Computed values

tetragonal CaTaNO2 (I4/mcm), (100) face, t_film = 8.1 Å by HSE06 hybrid DFT -> average distance from each atom to its closest neighbor 2.034 Å, film thickness measured between the outermost atomic centers 7.239 Å, shortest interatomic contact 1.838 Å
SrHgO2, (11-20) film, about 12 Å thick, with Zn for the outermost Hg by DFT (PBEsol) -> average distance from each atom to its closest neighbor 2.037 Å, thickness d from the bottommost to the topmost atom 9.194 Å, separation between a replacement atom and the closest atom in the rest of the thin film 1.755 Å
monoclinic Sr2Au3Ag (Cm), (010) face, t_film = 9.4 Å by r2SCAN meta-GGA -> average distance from each atom to its closest neighbor 2.918 Å, film thickness measured between the outermost atomic centers 7.392 Å, shortest interatomic contact 2.735 Å
Hf2Mn3Fe, (10-10) film, slab thickness of about 12 Å, indexed in the ordered cell, Mn atoms nearest the surface replaced with Ti by DFT (PBEsol) -> average distance from each atom to its closest neighbor 2.500 Å, thickness d from the bottommost to the topmost atom 11.25 Å, separation between a replacement atom and the closest atom in the rest of the thin film 2.452 Å
orthorhombic MnRhP (Pnma), (010) face, t_film = 5.4 Å by DFT (PBEsol) -> average distance from each atom to its closest neighbor 2.301 Å, film thickness measured between the outermost atomic centers 3.626 Å, shortest interatomic contact 2.247 Å
rhombohedral SrAg2Zn (R3m), (11-20) face, t_film = 6.8 Å by r2SCAN meta-GGA -> average distance from each atom to its closest neighbor 2.752 Å, shortest interatomic contact 2.595 Å
Pt4AgCu5 (P4/mmm), (101) surface, 10.8 Å film by r2SCAN meta-GGA -> average distance from each atom to its closest neighbor 2.557 Å, film thickness measured between the outermost atomic centers 10.20 Å, shortest interatomic contact 2.477 Å
trigonal RhCoCu2Al6 (P3m1), (11-20) face, t_film = 8.1 Å by r2SCAN meta-GGA -> average distance from each atom to its closest neighbor 2.432 Å, film thickness measured between the outermost atomic centers 6.320 Å, shortest interatomic contact 2.362 Å